Computed values

## InPtZr [F-43m], neutral Pt antisite on the In site, periodic cell with 24 atoms
r2SCAN+SOC results
DOS near EF (about ±0.4 eV): 1.051 states/eV per atom

## Ga₄Pd₂CaSrSi₂ [C2]
vdW-DF-C09 results
DOS near EF (about ±0.4 eV): 0.322 states/eV per atom

## YAg9Bi2 [C2/m], neutral Ag vacancy (site 1 of 3), 36-atom cell
HSE06 hybrid DFT results
DOS near EF (about ±0.4 eV): 0.367 states/eV per atom

## ε-Al₈Fe₅
SCAN+rVV10 results
DOS near EF (about ±0.4 eV): 0.348 states/eV per atom
spin polarization near the Fermi level: -32.18 %
maximum site-projected spin moment: 2.138 Bohr magnetons